| Compound | System | Functional | Result |
|---|---|---|---|
| SiF4 adsorbed on Si-terminated CoSi2(111) | - | rev-vdW-DF2 | F–Si bond length in the adsorbate 1.57 Å |
| aqueous [Co(C2H2N3)(H2O)5]⁺ ion | octahedral, quartet, ligand bound by 1 ring N; ligand, in any protonation state: 1,2,4-triazole | B3LYP-D4/C-PCM with no outer waters | O-H bond distance (most positive H) 0.971 Å; ZPE 449.0 kJ mol⁻¹; CN of Co 6 |